{"compound": "Si1 Y8", "space_group": "Pbcm", "method": "r2SCAN", "formation energy [eV/atom]": -0.18}
{"compound": "SrNi2Si", "space_group": "Pmmn", "method": "r2SCAN", "magnetic moment [μB/atom]": 0.00}
{"compound": "Pt1 Se3 W1", "space_group": "P312", "method": "r2SCAN+rVV10", "formation energy [eV/atom]": -0.48}
{"compound": "Al1 Cu3 Ti2", "space_group": "P6_3/mmc", "method": "r2SCAN", "largest atomic moment [μB]": 1.09, "magnetisation [T]": 0.43, "size of the spin polarisation at Fermi level [%]": 4, "lead of parallel spins over the best other order [meV per magnetic atom]": 74}
{"compound": "Al1 As1 O4", "space_group": "Cmmm", "method": "derived from diffusion Monte Carlo on cohesion (with LDA's fixed nodes) and from the RPA on formation and cohesion (on r2SCAN's orbitals)", "shortfall of the RPA's cohesive energy [eV per atom]": 0.22}
{"compound": "Cr2 Ir3 Ti1", "space_group": "P4_2/mcm", "method": "r2SCAN", "formation energy [eV/atom]": -0.50}
{"compound": "BiCuNi2O6", "space_group": "Pnma", "method": "r2SCAN+U+rVV10", "formation energy [eV/atom]": -1.01}
{"compound": "Bi2 Ge2 S5", "space_group": "Pnma", "method": "r2SCAN+rVV10", "density [g/cm³]": 5.72, "energy above competing phases [meV/atom]": 54, "cohesive energy [eV/atom]": 3.51}
{"compound": "Ac1 Po2 Tl1", "space_group": "R-3m", "method": "r2SCAN+rVV10", "volume [Å³/atom]": 41.7}
{"compound": "Cd1 Fe1 O3", "space_group": "Pnma", "method": "r2SCAN", "formation energy [eV/atom]": -1.34}
{"compound": "Mg1 Na2 Sc2 Te5", "space_group": "P3m1", "system": "temperature: 300", "method": "r2SCAN+rVV10", "lattice thermal conductivity in its best direction at 300 K by the Boltzmann equation in r2SCAN [W/(m K)]": 2.18, "mean lattice thermal conductivity with one isotope of each element at 300 K by the Boltzmann equation in r2SCAN [W/(m K)]": 1.69, "share of the heat-carrying phonons' scattering that is by four-phonon collisions at 300 K by the Boltzmann equation in r2SCAN [%]": 17.0, "free path beyond which half of the heat is carried at 300 K by the Boltzmann equation in r2SCAN [nm]": 10.3, "lattice thermal conductivity along a at 300 K by the Boltzmann equation in r2SCAN [W/(m K)]": 2.18, "lattice thermal conductivity along b at 300 K by the Boltzmann equation in r2SCAN [W/(m K)]": 2.18}
{"compound": "Co3 Ni1 Sb4", "space_group": "P-3m1", "method": "r2SCAN", "density [g/cm³]": 8.93, "energy above competing phases [meV/atom]": 53, "cohesive energy [eV/atom]": 3.71, "states at Fermi level [per eV per atom]": 0.51}